r2SCAN gives rhombohedral Co9Lu2Dy in R-3m an atomic volume of 14.2 Å^3/atom.
r2SCAN+rVV10 predicts that cubic AuTh4As3 in Pm-3m has an atomic volume of 27.3 Å^3/atom.
r2SCAN gives monoclinic SnCu2O5 in C2/c an atomic volume of 10.3 Å^3/atom.
r2SCAN gives tetragonal ordered CsIn0.5Ga0.5O2 in I-4 an atomic volume of 19.4 Å^3/atom.